monoclinic HfO2 [No. 14], Si_Hf–Nb_Hf, charge -1, C1 symmetry, atom: the defect's Si, with 5 O as neighbours by r²SCAN => maximum eigenvalue of the atom's 3×3 on-site Hessian block (all other atoms frozen) 30.3 eV/Å², on-site force constant along the intermediate principal axis (all other atoms fixed) 25.7 eV/Å², on-site force constant along the softest direction (all other atoms fixed) 19.1 eV/Å²
4H-SiC, Mg_Si–B_Si, 4H polytype, charge -2, C1 symmetry, atom: the defect's B, with 4 C as neighbours by r²SCAN => maximum eigenvalue of the atom's 3×3 on-site Hessian block (all other atoms frozen) 18.8 eV/Å², on-site force constant along the intermediate principal axis (all other atoms fixed) 15.1 eV/Å², on-site force constant along the softest direction (all other atoms fixed) 10.9 eV/Å²